Simulation summary

Calculations on an ordered monolayer of the phosphonic acid C8H19O3P (R-PO(OH)2 → RPO3H* + ½ H2, R = octyl) on clean cobalt (0001) surface (molecular coverage 3.17 nm⁻², 1 per periodic cell) with rev-vdW-DF2 (remark: not checked against measurements; uncertain by about 0.2 μB) yield a coating-induced spin moment change of the ferromagnetic slab of 0.1 μB per molecule.